## Ba2BiSbO6 (C2/m), Zn substituting for Bi, 1 in 4
PET-OMat-S (machine-learned potential) results
ΔE_sub: 0.44 eV

## orthorhombic perovskite CaZrO₃, Au-for-Zr substitution, 1 of 8 replaced
r2SCAN results
remark: doubtful: two programs disagree under PBEsol
ΔE_sub: 11.96 eV